Ni4Bi2Sb2AsP3 in P1 by HSE06 hybrid DFT (remark: doubtful: it includes the strain energy of another functional's geometry) -> excess enthalpy over a mechanical mixture of P21 Ni2BiSbAs2 and P21 Ni2BiSbP2 7.599 meV per atom